Computed values

| Formula | Symmetry | System | Functional | Remark | Result |
|---|---|---|---|---|---|
| Zr₂CuSn | P4/mmm | - | LDA | - | DOS within ~0.2 eV of EF 0.828 states/eV per atom; average electron speed at the Fermi level 3.520 10⁵ m/s |
| Heusler MnFe₂Si | - | biaxial ε∥ = +1.6%, (110) plane | MVS | - | DOS within ~0.2 eV of EF 0.938 states/eV per atom; average electron speed at the Fermi level 3.186 10⁵ m/s; spin polarization P close to the Fermi level -46.65 %; maximum local spin moment 2.768 μB |
| Al4NP2Bi | P-4m2 | on the lattice of Al4NP2Sb | PBEsol | - | DOS within ~0.2 eV of EF 0.137 states/eV per atom |
| Ti₂NbSi₂ | P4/mbm | - | HSE06 | - | DOS within ~0.2 eV of EF 0.340 states/eV per atom; G_VRH 114.5 GPa; polycrystalline Young's modulus (Hill) 282.0 GPa; C11 368.5 GPa; C12 98.82 GPa; C13 114.1 GPa |
| Cu₄AgIn | Cmmm | - | r²SCAN | - | DOS within ~0.2 eV of EF 0.301 states/eV per atom |
| LaNi₂P₂ | I4/mmm | biaxial ε∥ = +2%, (001) plane | LDA | - | DOS within ~0.2 eV of EF 0.400 states/eV per atom; elastic strain energy 9.221 meV per atom; average in-plane stress (tensile positive) 4.940 GPa |
| MgTaAu₂ | I4/mmm | - | r2SCAN+SOC | - | DOS within ~0.2 eV of EF 0.483 states/eV per atom; average electron speed at the Fermi level 4.995 10⁵ m/s |
| Ti₂TaGe₃ | P2/m | - | optB88-vdW | - | DOS within ~0.2 eV of EF 0.731 states/eV per atom |
| Ge₃C | P6̄m2 | - | WC | doubtful | DOS within ~0.2 eV of EF 0.179 states/eV per atom |
| V₃N | P6₃22 | constrained to the W₃N lattice | MS-B86bl | - | DOS within ~0.2 eV of EF 1.065 states/eV per atom |
| RuRh₂Pt | I4̄m2 | - | r²SCAN | - | DOS within ~0.2 eV of EF 1.169 states/eV per atom; average electron speed at the Fermi level 4.613 10⁵ m/s; orientationally averaged unscreened plasma frequency 7.734 eV; intraband plasma frequency ωp (E ∥ ab) 8.096 eV; ħω_p,c 6.954 eV; directionally averaged resistivity–mean free path product 4.622 10⁻¹⁶ Ω m² |
| Ni₂AuCd | P4/mmm | uniaxially strained by +0.5% along [100] | HSE06 | - | DOS within ~0.2 eV of EF 0.346 states/eV per atom; average electron speed at the Fermi level 6.808 10⁵ m/s; elastic strain energy 0.099 meV per atom; uniaxial stress (tension positive) 0.407 GPa |
| TaIrCoAl | P4mm | - | LDA | - | DOS within ~0.2 eV of EF 0.596 states/eV per atom; average electron speed at the Fermi level 4.627 10⁵ m/s |
| Sc2AuAl3 | R-3m | - | rSCAN | - | DOS within ~0.2 eV of EF 0.735 states/eV per atom |
| HfW | P2₁/m | - | LAK | - | DOS within ~0.2 eV of EF 0.905 states/eV per atom; average electron speed at the Fermi level 3.776 10⁵ m/s |
| ScSbTe | P4/nmm | constrained to the ScSbSe lattice | HSE06 | - | DOS within ~0.2 eV of EF 0.304 states/eV per atom |